First-principles data

MgCd(NO2)4·2H2O (C2/c) by r2SCAN shifted to the HSE06 gap -> static index of refraction (electronic only) 1.58, high-frequency dielectric constant 2.51, refractive index at 589 nm 1.61, birefringence Δn at long wavelengths 0.120, refractive-index anisotropy at 589 nm 0.129, Abbe's number 38
ZnTa2O6 (zinc tantalate) (P42/mnm) by DFT-r2SCAN -> bulk modulus (K) 205 GPa